tetragonal Mn2Fe3Ni5 (space group P4/mmm); r²SCAN (remark: doubtful: it relaxed to a cell whose proportions differ from the given one's by over 8%); isotropic aggregate V_S 2.943 km s⁻¹; θ_D from elastic constants 433.0 K
ZnBr3 (space group C2); vdW-DF2 (remark: doubtful: it relaxed to a cell whose proportions differ from the given one's by over 8%); isotropic aggregate V_S 1.291 km s⁻¹; θ_D from elastic constants 132.0 K
monoclinic FePd2PtNi4 (space group P2/m); MACE-MPA-0 (machine-learned potential); isotropic aggregate V_S 2.686 km s⁻¹; θ_D from elastic constants 381.3 K
BaCo3Cu2 (space group P6/mmm); HSE; isotropic aggregate V_S 2.036 km s⁻¹; θ_D from elastic constants 262.4 K
trigonal LiVTe2 (space group P-3m1); SevenNet-l3i5 (machine-learned potential); isotropic aggregate V_S 1.078 km s⁻¹; θ_D from elastic constants 127.0 K
orthorhombic Sr2Mg2SiGe (space group Ima2); PET-OMAD-S (machine-learned potential); isotropic aggregate V_S 2.999 km s⁻¹; θ_D from elastic constants 335.6 K
tetragonal SrCaS4 (space group P4/nbm); GGA-PBEsol; isotropic aggregate V_S 3.252 km s⁻¹; θ_D from elastic constants 385.8 K
triclinic GaNbO4 (space group P1), P1 order with 65% unlike pairs; MACE-MPA-0 (machine-learned potential); isotropic aggregate V_S 3.107 km s⁻¹; θ_D from elastic constants 439.4 K
orthorhombic Lu2Co3NiSi4 (space group I212121); PET-OMat-S (machine-learned potential); isotropic aggregate V_S 3.209 km s⁻¹; θ_D from elastic constants 437.7 K
triclinic Ag2CdGeS3Te (space group P1); PET-OMAD-S (machine-learned potential); isotropic aggregate V_S 1.653 km s⁻¹; θ_D from elastic constants 191.4 K
Cu2B2S3Se (space group C2), C2 order with 42% unlike pairs; PET-OMAD-S (machine-learned potential); isotropic aggregate V_S 3.592 km s⁻¹; θ_D from elastic constants 489.7 K
orthorhombic TaAu2 (space group Immm); GGA-PBEsol; isotropic aggregate V_S 1.920 km s⁻¹; θ_D from elastic constants 251.0 K
tetragonal Ti2RuNi2Pt5 (space group P4/mmm); GGA-PBEsol; isotropic aggregate V_S 2.699 km s⁻¹; θ_D from elastic constants 373.6 K
CoNi2In3 (space group P-3m1); r²SCAN; isotropic aggregate V_S 2.300 km s⁻¹; θ_D from elastic constants 309.0 K
orthorhombic Ag3BrI2 (space group Imm2); GGA-PBEsol; isotropic aggregate V_S 0.997 km s⁻¹; θ_D from elastic constants 106.3 K
tetragonal LaY4 (space group I4/m); GGA-PBEsol; isotropic aggregate V_S 2.075 km s⁻¹; θ_D from elastic constants 216.9 K
monoclinic Hg3PI3 (space group Pm); r²SCAN; isotropic aggregate V_S 0.937 km s⁻¹; θ_D from elastic constants 94.69 K
Li4YSc3Te8 (space group C2/m); GGA-PBEsol; isotropic aggregate V_S 2.372 km s⁻¹; θ_D from elastic constants 266.7 K
tetragonal Mn4FePtNi4 (space group P4mm); GGA-PBEsol; isotropic aggregate V_S 2.342 km s⁻¹; θ_D from elastic constants 342.4 K
orthorhombic Cd3BeS2Te2 (space group Pmm2); GGA-PBEsol; isotropic aggregate V_S 1.872 km s⁻¹; θ_D from elastic constants 211.2 K
hexagonal CeZnGe (space group P63/mmc); GGA-PBEsol; isotropic aggregate V_S 2.895 km s⁻¹; θ_D from elastic constants 346.3 K
monoclinic Pb2LaNbO6 (space group C2/m); r²SCAN; isotropic aggregate V_S 2.238 km s⁻¹; θ_D from elastic constants 298.8 K
Hf3TiC2S2 (space group P-6m2); PET-MAD-S 1.6 (machine-learned potential); isotropic aggregate V_S 3.588 km s⁻¹; θ_D from elastic constants 485.2 K
tetragonal CoAu7 (space group I4/mmm); GGA-PBEsol; isotropic aggregate V_S 1.102 km s⁻¹; θ_D from elastic constants 147.0 K
orthorhombic Li3PSe4 (space group Pmn21); GGA-PBEsol; isotropic aggregate V_S 1.638 km s⁻¹; θ_D from elastic constants 193.9 K
ThSnS3 (space group P21/m); GGA-PBEsol; isotropic aggregate V_S 2.247 km s⁻¹; θ_D from elastic constants 257.7 K
trigonal CaMnF6 (space group P312); GGA-PBEsol; isotropic aggregate V_S 2.446 km s⁻¹; θ_D from elastic constants 341.8 K
monoclinic Ca2Pb4Se3S3 (space group P2/m); GGA-PBEsol; isotropic aggregate V_S 2.192 km s⁻¹; θ_D from elastic constants 244.4 K
WHf3S4Se4 (space group Cm), Cm order with 33% unlike pairs; PET-MAD-S 1.6 (machine-learned potential); isotropic aggregate V_S 2.019 km s⁻¹; θ_D from elastic constants 234.3 K
triclinic CuCoBr2I2 (space group P1); r²SCAN; isotropic aggregate V_S 0.991 km s⁻¹; θ_D from elastic constants 102.9 K
tetragonal Ti4CoPd (space group P4/mmm); r²SCAN; isotropic aggregate V_S 3.174 km s⁻¹; θ_D from elastic constants 426.5 K
tetragonal Zr2MnIn (space group P4/mmm); r²SCAN; isotropic aggregate V_S 2.472 km s⁻¹; θ_D from elastic constants 308.8 K